First-principles data

[HISS] Co2Ru2GeSi [#99] (remark: doubtful: the cell isn't fully relaxed): near-Fermi-level density of states (DOS, window half-width ≈ 0.2 eV) = 0.262 states/eV per atom, spin polarization around the Fermi energy = -8.78 %, maximum local spin moment = 2.651 Bohr magnetons